DFT results

With r2SCAN shifted to the HSE06 gap, we obtain for O24 P6 Sb1 V3 (space group P1) a refractive index at 589 nm (at 41° from b) of 0.50, a refractive index at 589 nm (at 40° from c) of 0.90 and a refractive index at 589 nm (at 10° from a) of 2.37.

With r2SCAN shifted to the HSE06 gap, we obtain for Be1 H4 Na2 (space group Pnma) a refractive index at 589 nm (along a) of 1.69, a refractive index at 589 nm (along b) of 1.70 and a refractive index at 589 nm (along c) of 1.70.

Calculations on ordered TlBr<sub>0.25</sub>Cl<sub>0.75</sub> (space group Pmmm) with r2SCAN shifted to the HSE06 gap + SOC yield a refractive index at 589 nm (along a) of 2.54, a refractive index at 589 nm (along b) of 2.55 and a refractive index at 589 nm (along c) of 2.54.

With r2SCAN+U+rVV10 shifted to the HSE06 gap, we obtain for Br6 Ca1 K1 V1 (space group C2/c) a refractive index at 589 nm (nearly perpendicular to the ab plane) of 1.83, a refractive index at 589 nm (along b) of 1.85 and a refractive index at 589 nm (at 4° from a) of 1.85.

With r2SCAN+rVV10 shifted to the HSE06 gap, we obtain for C<sub>9</sub>H<sub>18</sub>N<sub>2</sub>O<sub>4</sub> (space group P2<sub>1</sub>) a refractive index at 589 nm (along b) of 1.55, a refractive index at 589 nm (at 40° from c) of 1.56 and a refractive index at 589 nm (at 34° from a) of 1.60.

With r2SCAN+rVV10 shifted to the HSE06 gap, we obtain for Li2 Rb2 Te4 Th1 (space group C2/m) a refractive index at 589 nm (at 32° from c) of 2.64, a refractive index at 589 nm (at 12° from a) of 2.67 and a refractive index at 589 nm (along b) of 2.77.

Calculations on PtGeSe3 (space group C2/m) with r2SCAN+rVV10 shifted to the HSE06 gap yield a refractive index at 589 nm (perpendicular to the bc plane) of 3.36, a refractive index at 589 nm (along b) of 3.54 and a refractive index at 589 nm (along c) of 3.66.

With r2SCAN shifted to the HSE06 gap, we obtain for K1 S1 Sc1 Se1 (space group R3m) a refractive index at 589 nm (across c) of 2.55 and a refractive index at 589 nm (along c) of 2.31.

Calculations on Cl8 Na1 Rb2 U1 (space group P2/m) with r2SCAN+U shifted to the HSE06 gap yield a refractive index at 589 nm (along c) of 1.66, a refractive index at 589 nm (perpendicular to the bc plane) of 1.67 and a refractive index at 589 nm (along b) of 1.70.

Calculations on Bi2 Dy4 S9 (space group Pnma) with r2SCAN shifted to the HSE06 gap yield a refractive index at 589 nm (along a) of 3.53, a refractive index at 589 nm (along b) of 3.30 and a refractive index at 589 nm (along c) of 3.33.

With r2SCAN shifted to the HSE06 gap, we obtain for Mg1 Na6 S4 (space group P6<sub>3</sub>mc) a refractive index at 589 nm (across c) of 1.95 and a refractive index at 589 nm (along c) of 1.94.

With r2SCAN shifted to the HSE06 gap + SOC, we obtain for Bi1 F3 I1 K1 (space group C2/m) a refractive index at 589 nm (nearly perpendicular to the ab plane) of 2.00, a refractive index at 589 nm (at 3° from a) of 2.09 and a refractive index at 589 nm (along b) of 2.18.

Calculations on Ca1 Mg14 O16 Zn1 (space group Pmmm) with r2SCAN shifted to the HSE06 gap yield a refractive index at 589 nm (along a) of 1.75, a refractive index at 589 nm (along b) of 1.74 and a refractive index at 589 nm (along c) of 1.74.

Calculations on C<sub>4</sub>H<sub>5</sub>IN<sub>4</sub>O<sub>2</sub> (space group P-1) with r2SCAN+rVV10 shifted to the HSE06 gap yield a refractive index at 589 nm (at 30° from a) of 1.58, a refractive index at 589 nm (at 55° from c) of 1.96 and a refractive index at 589 nm (at 8° from b) of 2.12.

With r2SCAN+rVV10 shifted to the HSE06 gap, we obtain for Br4 K1 Tl1 Zn1 (space group P2<sub>1</sub>/m) a refractive index at 589 nm (along b) of 1.93, a refractive index at 589 nm (perpendicular to the bc plane) of 1.94 and a refractive index at 589 nm (along c) of 1.99.

Calculations on Ca4CdO5 (space group I4/m) with r2SCAN shifted to the HSE06 gap yield a refractive index at 589 nm (across c) of 1.94 and a refractive index at 589 nm (along c) of 1.95.

With r2SCAN+rVV10 shifted to the HSE06 gap, we obtain for F7 H8 N2 Pa1 (space group P2<sub>1</sub>/c) a refractive index at 589 nm (along a) of 1.55, a refractive index at 589 nm (along c) of 1.58 and a refractive index at 589 nm (along b) of 1.58.

With r2SCAN+rVV10 shifted to the HSE06 gap, we obtain for Au2 Br4 Cd1 (space group I-42m) a refractive index at 589 nm (across c) of 2.31 and a refractive index at 589 nm (along c) of 2.43.

With r2SCAN shifted to the HSE06 gap, we obtain for Ba1 Cs2 O7 Ta2 (space group I4/mmm) a refractive index at 589 nm (across c) of 2.03 and a refractive index at 589 nm (along c) of 2.07.

Calculations on C6 Cs3 N6 Na1 Re6 S8 (space group Pmna) with r2SCAN shifted to the HSE06 gap yield a refractive index at 589 nm (along a) of 2.42, a refractive index at 589 nm (along b) of 2.40 and a refractive index at 589 nm (along c) of 2.38.

With r2SCAN shifted to the HSE06 gap, we obtain for Eu1 O4 Pa1 (space group R-3m) a refractive index at 589 nm (across c) of 2.07 and a refractive index at 589 nm (along c) of 2.14.

With r2SCAN shifted to the HSE06 gap, we obtain for Cu1 F6 Ga1 Sr1 (space group C2) a refractive index at 589 nm (at 35° from a) of 1.48, a refractive index at 589 nm (at 32° from c) of 1.51 and a refractive index at 589 nm (along b) of 1.52.

Calculations on KHoZnSe3 (space group Cmcm) with r2SCAN+rVV10 shifted to the HSE06 gap yield a refractive index at 589 nm (along a) of 2.51, a refractive index at 589 nm (along b) of 2.36 and a refractive index at 589 nm (along c) of 2.51.

Calculations on Bi2 O6 Pd1 Sr1 (space group R3) with r2SCAN shifted to the HSE06 gap yield a refractive index at 589 nm (across c) of 2.88 and a refractive index at 589 nm (along c) of 2.71.

With r2SCAN+U shifted to the HSE06 gap, we obtain for Fr2FeF6 (space group I4/mmm) a refractive index at 589 nm (across c) of 1.62 and a refractive index at 589 nm (along c) of 1.67.

Calculations on Ag1 Br6 Ta1 (space group C2/m) with r2SCAN+rVV10 shifted to the HSE06 gap yield a refractive index at 589 nm (along b) of 2.50, a refractive index at 589 nm (at 48° from c) of 2.51 and a refractive index at 589 nm (at 29° from a) of 2.57.

Calculations on Cu1 F5 Mg1 (space group Immm) with r2SCAN shifted to the HSE06 gap yield a refractive index at 589 nm (along a) of 1.87, a refractive index at 589 nm (along b) of 1.75 and a refractive index at 589 nm (along c) of 1.58.

Calculations on CaSn3(P2O7)2 (space group P21/c) with r2SCAN shifted to the HSE06 gap yield a refractive index at 589 nm (at 5° from c) of 1.86, a refractive index at 589 nm (nearly perpendicular to the bc plane) of 2.06 and a refractive index at 589 nm (along b) of 2.26.

With r2SCAN+U shifted to the HSE06 gap, we obtain for La2 Mg1 Ni1 O6 (space group C2/m) a refractive index at 589 nm (along b) of 2.49, a refractive index at 589 nm (at 54° from a) of 2.50 and a refractive index at 589 nm (at 19° from c) of 2.53.

With r2SCAN+rVV10 shifted to the HSE06 gap, we obtain for Br2 Zr1 (space group P-1) a refractive index at 589 nm (at 20° from a) of 2.49, a refractive index at 589 nm (at 36° from b) of 3.03 and a refractive index at 589 nm (at 50° from c) of 3.49.

With r2SCAN+rVV10 shifted to the HSE06 gap, we obtain for Cd1 Rb1 S3 Sc1 (space group P2<sub>1</sub>/m) a refractive index at 589 nm (at 30° from a) of 2.23, a refractive index at 589 nm (along b) of 2.38 and a refractive index at 589 nm (at 50° from c) of 2.44.

Calculations on K1 O13 Ta5 (space group Pbcm) with r2SCAN shifted to the HSE06 gap yield a refractive index at 589 nm (along a) of 2.10, a refractive index at 589 nm (along b) of 2.12 and a refractive index at 589 nm (along c) of 2.08.